Calculated properties

## baddeleyite (ZrO2), Sn(Zr) defect, charge +1, spin 1/2, about C1 symmetry, nucleus: O with 1 Sn at 2.17 Å and 2 Zr at 2.22 to 2.27 Å, with the most spin
DD-PBE0 on HSE06 geometries results
a_iso(¹⁷O): -42.4 MHz
anisotropic part b of the ¹⁷O hyperfine interaction (A∥ = a_iso + 2b): -117 MHz
¹⁷O quadrupolar coupling constant CQ: -12.7 MHz
net spin within the atom's Voronoi cell: 0.784 electrons

## 2×1 reconstruction of the clean Si(001) surface, reaction PH3(g) → PH2* + H* (dissociative adsorption) at neighbouring atoms of two dimers in one row (bare Si and bare Si), surface cell area 2.36 nm²
HSE06-D3(BJ)//r²SCAN+rVV10 results
remark: not checked against measurements
energy of adsorption before reaction, with negative values for bound states: -1.42 eV

## amorphous Ga-Zn oxide (Ga:Zn = 5:1), Ga atom (neighbours O at 1.82, 1.88 and 1.90 Å; H at 1.55 Å; nearest metal Ga at 2.96 Å; 1.55 Å from the defect) at an O vacancy holding one H (charge 0; as H on metal; the missing O was bonded to 3 Ga; nearest metals Ga at 1.7 Å, Ga at 1.8 Å, Ga at 2.0 Å, Ga at 3.2 Å and Ga at 3.5 Å)
LAK on r²SCAN geometries results
remark: not checked against measurements; a learned potential made the glass; the isotropic part lacks core polarization; this form is never the stable one in HSE06
⁶⁹Ga isotropic hyperfine coupling constant: 114 MHz
principal ⁶⁹Ga hyperfine coupling constant of smallest magnitude: 95.0 MHz
intermediate-magnitude principal value of the ⁶⁹Ga hyperfine tensor: 102 MHz
⁶⁹Ga hyperfine principal value (largest in magnitude): 146 MHz

## gaseous MoO2I⁻, triplet, anion of: iododioxomolybdenum
ωB97X-D3(BJ) results
Mo–O distance (center to ligand): 1.719 Å
d(Mo–I): 2.706 Å
angle between the Mo–I and Mo–O bonds: 118 degrees
bond angle ∠(O–Mo–O): 124 degrees

## gaseous In(iPr)3, name: triisopropylindium
ωB97M-V//ωB97X-D3(BJ) results
contribution of carbon 2p atomic orbitals to the molecular orbital that loses an electron on vertical ionization: 65 %
contribution of hydrogen 1s atomic orbitals to the molecular orbital that loses an electron on vertical ionization: 15 %
contribution of indium 5p atomic orbitals to the molecular orbital that loses an electron on vertical ionization: 13 %
root-mean-square (RMS) radius of the orbital from which the electron is removed in vertical ionization: 2.3 Å

## gas-phase dissociation Si(NH2)(NMe2)3⁺ → Si(NH2)(NMe2)2 + NMe2⁺
ωB97M-V//ωB97X-D3(BJ) results
remark: not checked against measurements; a ground state's spin is unsure; the ion is taken intact, though it has a lower isomer
dissociation energy (T = 0 K): 5.89 eV

## Si(OH)3–CH3 + HF (aqueous Si–C cleavage, low-k organosilicate cluster model), explicit solvation by 3 further H2O, 1 mol dm⁻³ etchant, by an associative mechanism
ωB97M-V/SMD//B3LYP-D4 results
remark: this method missed its lab check
Gibbs free energy of the reactant complex relative to the separated reactants at 25 °C: 21.0 kJ/mol
first transition-state free energy with respect to infinitely separated reactants (silicon–fluorine bond formation and hydrogen transfer, 25 °C): 74.8 kJ/mol
ΔG(separated reactants → intermediate adduct) at 25 °C: 68.3 kJ/mol
relative Gibbs energy of TS2 at 25 °C (Si-C cleavage and 2 H transfers, separated reactants = 0): 161.0 kJ/mol
Gibbs free energy of the product complex relative to the separated reactants at 25 °C: -87.5 kJ/mol

## gas-phase dissociation BMe(OH) → BMe + OH
ωB97M-V//ωB97X-D3(BJ) results
remark: not checked against measurements
BDE at 0 K: 5.07 eV

## stack of HfO2/SiO2 on Si0.75Ge0.25(001) strained to Si, interface 2, the first interface of SiO2 with HfO2
DFT (r2SCAN) results
remark: one small model of the interface; the alloy is an ordered stand-in; the same calculation in HSE06 missed its lab check
height of the valence band edge of amorphous SiO2 above that of amorphous HfO2: -0.23 eV
conduction band edge offset between amorphous SiO2 and amorphous HfO2 (positive when the SiO2 edge is lower): -1.69 eV

## Mo(HF)(NH)F4 adsorbed on Mo/N-terminated β-Mo2N(001)
rev-vdW-DF2 results
remark: a bond is so stretched that an adsorbate may be little more than its pieces; some starts fell apart, so it may be short-lived
net charge of the adsorbed species by Bader analysis: -1.29 e
change in work function due to adsorption of one adsorbate per 1.08 nm²: 0.86 eV
ω_max of the adsorbate (harmonic): 3498 cm⁻¹

## Ir (space group Fm-3m), free-standing 0.96 nm thick (100) film, 5 atomic layers, 300 K, current along [001]
DFT (r2SCAN) results
remark: not checked against measurements
ballistic conductance per unit width: 21.5 G₀/nm
specific ballistic conductance Gb/A: 1.73 ×10¹⁵ S/m²
area-normalized ballistic conductance relative to bulk: 0.855
relative conductivity σ/σ_bulk (constant-τ approximation, same τ for both): 0.711

## Mn at the Σ19 (116)[1-10] STGB in bcc Mo, most stable solute configuration, Γ = 1/0.61 atoms/nm²
DFT (r2SCAN) results
d_min(Mn-Mo) at the Mn solute: 2.47 Å
net Bader charge of the Mn solute: -0.21 e
m_Hirshfeld of the Mn solute: 2.24 μ_B
Voronoi cell volume of the Mn solute: 13.8 Å3